DFT results

When a substitutional Al impurity at the Zn site paired with a vacancy on the Te sublattice (Al_Zn–V_Te) in zinc telluride is calculated with r2SCAN (remark: Al_Zn–v_Te can rearrange into a lower defect), the metastable (3+/2+) thermodynamic transition level above the valence band edge is 0.12 eV and the metastable (2+/+) thermodynamic transition level above the valence band edge is 0.16 eV.
We ran HSE06 on a substitutional Sn impurity at the Hf site paired with interstitial O (Sn_Hf–O_i) in baddeleyite-type hafnium dioxide and found that its pairing energy for (Sn_Hf–O_i)^2+ formed from Sn_Hf^0 + O_i^2+ (positive means attraction) is 0.13 eV, its pairing energy for (Sn_Hf–O_i)^+ formed from Sn_Hf^0 + O_i^+ (positive means attraction) is 0.09 eV, its pairing energy for (Sn_Hf–O_i)^0 formed from Sn_Hf^0 + O_i^0 (positive means attraction) is -0.02 eV and its pairing energy for (Sn_Hf–O_i)^2- formed from Sn_Hf^0 + O_i^2- (positive means attraction) is 0.06 eV.
When a (0001)-oriented surface of manganese hexafluorosilicate [R-3] (terminated by half a plane of Mn, with 3 F beneath) is calculated with r²SCAN+U, the local magnetic moment of the topmost Mn atoms is 4.17 μB.
When Ca on Al's site next to Zn on Al's site in α-Al2O3 [R-3c] is calculated with HSE06 (remark: the host may rearrange around Ca_Al–Zn_Al(+1)), the (+/0) thermodynamic transition level above the valence band edge is 0.88 eV and the (+/0) thermodynamic transition level below the conduction band edge is 7.23 eV.
We ran r2SCAN on a (11-1)-oriented surface of Ca2Fe7O11 [C2/m] (FeO-terminated, with Fe3O3 beneath, from the bulk band edges) and found that its CBM depth below vacuum is 4.0 eV.
We ran r²SCAN+rVV10 with HSE06 band edges on a substitutional N impurity at the Sb site (N_Sb) in wurtzite indium(III) antimonide [P63mc] (in the growth that favours it most) and found that its E_form at the VBM (q = 0) is 2.32 eV, its E_form at the VBM (q = -1) is 3.05 eV and its E_form at the VBM (q = -2) is 4.01 eV.
We ran r2SCAN on t-zirconium oxide and found that its Zr–O nearest-neighbor distance is 2.07 Å.
We ran HSE06 on a Sb-vacancy complex (Sb_Si–V_Si) in elemental silicon (remark: another spin is within 0.1 eV) and found that its net magnetic moment of the defect with charge +1 is 0 μB, its net magnetic moment of the defect with charge 0 is 1 μB and its net magnetic moment of the defect with charge -1 is 0 μB.
When dilute-limit Sb incorporation in L10 platinum manganese is calculated with r2SCAN (remark: it replaces Mn), the solution energy referenced to the solute chemical potential at saturation is 1.66 eV and the volume change is 9.7 Å³ per solute atom.
When a substitutional C impurity at the As site paired with a vacancy on the As sublattice (C_As–V_As) in cubic boron monoarsenide [F-43m] is calculated with HSE06 (remark: C_As–v_As(0) can rearrange into a lower defect; v_As(+1) can rearrange into a lower defect), the pairing energy for Fermi energy at the valence band edge (positive means attraction) is 0.92 eV.
When a vacancy on the Te sublattice (V_Te) in rock salt lead(II) telluride is calculated with r²SCAN+rVV10 with HSE06 band edges (remark: further charges may be stable), the emission bandwidth at 300 K for hole capture by a center of charge 0 is 0.27 eV.
When a substitutional N impurity at the O site (N_O) in M'-type yttrium orthotantalate (site 4g at 0.27 0.44 0.99) is calculated with HSE06 (remark: further charges may be stable), the (3+/+) thermodynamic transition level above the valence band edge is 1.76 eV, the (3+/+) thermodynamic transition level below the conduction band edge is 3.91 eV, the (+/-) thermodynamic transition level above the valence band edge is 1.90 eV and the (+/-) thermodynamic transition level below the conduction band edge is 3.78 eV.
We ran r²SCAN+U on a (11-1)-oriented surface of Cr(BF4)2 [C2/c] (F-terminated, with B beneath, from the bulk band edges) and found that its IP is 7.3 eV.
We ran HSE06 on a substitutional Si impurity at the La site paired with a vacancy on the O sublattice (Si_La–V_O) in hexagonal lanthanum(III) oxide [P-3m1] and found that its pairing energy for Fermi level at the host's own trapped hole's level (positive means attraction) is 0.31 eV, its pairing energy for Fermi energy at mid-gap (positive means attraction) is 0.31 eV and its pairing energy for neutral defects (positive means attraction) is 0.41 eV.
When interstitial O (O_i) in hafnium zirconate [Pc] (an ordered alloy) is calculated with PBE0 (remark: the host may rearrange around O_i(+2)), the (2+/0) thermodynamic transition level above the valence band edge is 1.33 eV.
When a (0001)-oriented surface of Ge2TeSe [R-3m] (terminated by half a plane of Ge, with Te beneath, from the bulk band edges) is calculated with HSE06, the IP is 4.3 eV.